Calculated properties

[optB88-vdW//rev-vdW-DF2] the reaction SiBr2I* → SiBrI* + Br* on Si-terminated C49-TiSi2(021) (axes a < c < b) (remark: not checked against measurements; the surface itself rearranges; a bond is so stretched that an adsorbate may be little more than its pieces): reaction energy E_rxn, non-interacting separate adsorbates = -0.50 eV
[rev-vdW-DF2] Langmuir–Hinshelwood step Zn(C₂H₅)* + MoOF₄* → Zn(C₂H₅)F* + MoOF₃* on Mo(110) (remark: this method puts whole depositions too far uphill): reaction energy E_rxn, non-interacting separate adsorbates = -0.17 eV
[r2SCAN+rVV10//rev-vdW-DF2] decomposition of surface-bound CH₂CC to surface-bound CHCC and hydrogen adatom on Ru(10-11) (remark: not checked against measurements): reaction energy E_rxn, non-interacting separate adsorbates = -0.31 eV
[ωB97M-V//r2SCAN+rVV10] OH-terminated amorphous SiO₂ (4.1 OH nm⁻²), reaction O-H* + SiH4 → O-SiH3* + H2, 1.45 nm² cell (remark: not checked against measurements; one patch of a glass that a learned potential made; the slab has a lower form): reaction energy before product desorption, relative to the separated reactants = -0.89 eV, overall energy change of reaction from isolated reactants to isolated products = -0.85 eV, ΔE_des (gaseous product) = 0.03 eV